{"formula": "trigonal In3B4 (indium boride)", "sg": "P-3m1, no. 164", "xc": "DFT (r2SCAN)", "net spin moment [μB/atom]": 0.00}
{"formula": "LiVN", "sg": "F-43m", "xc": "DFT (r2SCAN)", "density ρ [g/cm^3]": 4.25, "formation energy ΔE_cp relative to the most competing phases [meV per atom]": 432, "energy of cohesion [eV atom⁻¹]": 4.24, "density of states at the Fermi level [per eV per atom]": 0.26}
{"formula": "rhombohedral Bi2 Po2 Te1", "sg": "R-3m, no. 166", "xc": "r²SCAN+rVV10", "net spin moment [μB/atom]": 0.00}
{"formula": "orthorhombic La4 Li6 Na1 O24 V8", "sg": "Pmm2, no. 25", "xc": "DFT (r2SCAN)", "net spin moment [μB/atom]": 0.00}
{"formula": "monoclinic C2 Nd1 O6(10-1)", "sg": "C2/c, no. 15", "xc": "DFT (r2SCAN)", "electron work function [eV]": 7.79}
{"formula": "trigonal Ga2 Ge1 Te4", "sg": "P-3m1, no. 164", "xc": "r²SCAN+rVV10", "formation energy from the elements [eV atom⁻¹]": -0.23}
{"formula": "tetragonal Ni-Pd-Ag compound Ni2Pd3Ag", "sg": "P4/mmm, no. 123", "xc": "DFT (r2SCAN)", "cell volume per atom [Å³ per atom]": 14.0}
{"formula": "NiAs-type MgTe", "sg": "P63/mmc", "case": "(20-23) surface", "xc": "r²SCAN+rVV10", "E_surf [J/m2]": 0.56}
{"formula": "Gd2SnO4", "sg": "C2/c", "xc": "r²SCAN+rVV10", "density ρ [g/cm^3]": 7.52, "formation energy ΔE_cp relative to the most competing phases [meV per atom]": 99, "energy of cohesion [eV atom⁻¹]": 6.40}
{"formula": "Nb4P3N", "sg": "P-31m", "xc": "r²SCAN+rVV10", "net spin moment [μB/atom]": 0.00}
{"formula": "Al2MoO6", "sg": "Pbcn", "xc": "DFT (r2SCAN)", "density ρ [g/cm^3]": 4.69, "formation energy ΔE_cp relative to the most competing phases [meV per atom]": 77, "energy of cohesion [eV atom⁻¹]": 6.02}
{"formula": "tetragonal As2 Be2 Cl3 Li9 O2(100)", "sg": "I4/mmm, no. 139", "xc": "DFT (r2SCAN)", "E_surf [J/m2]": 0.53}
{"formula": "trigonal NdBiPtO6 (neodymium bismuth platinum oxide)", "sg": "P321, no. 150", "case": "nonmagnetic calculation", "xc": "r²SCAN+rVV10", "formation energy from the elements [eV atom⁻¹]": -1.71}
{"formula": "LaCrGeO5", "sg": "C2/c", "xc": "DFT (r2SCAN)", "formation energy from the elements [eV atom⁻¹]": -2.66}
{"formula": "FeMoO3", "sg": "P63/mmc", "xc": "r²SCAN+U", "cell volume per atom [Å³ per atom]": 11.5}
{"formula": "rhombohedral Nb2Ni3P4 (niobium nickel phosphide)", "sg": "R-3m, no. 166", "xc": "r²SCAN+rVV10", "cell volume per atom [Å³ per atom]": 14.2}